According to PBEsol, a (110) film of Zr2TiCu (about 11 Å thick, with Ag for the outermost Cu) has a theoretical VBM–CBM gap of 0.0 eV.
At the DD-r2SCANH level, spinel ZnGa₂O₄ (Fd3̄m, no. 227) shows a theoretical widest DOS gap near the Fermi level EF of 5.645 eV and a theoretical HOMO-LUMO gap of 5.645 eV.
According to r2SCAN, the V₄NiGa(010) surface (Cmmm, no. 65) (film thickness 12.4 Å) has an E_vac − EF of 5.2 eV.
At the vdW-DF3-opt2 level, the Ti₈Al(001) surface (I4/mmm, no. 139) (film thickness 7.9 Å) shows an average DOS within approximately ±0.2 eV of the Fermi level of 1.606 states/eV per atom.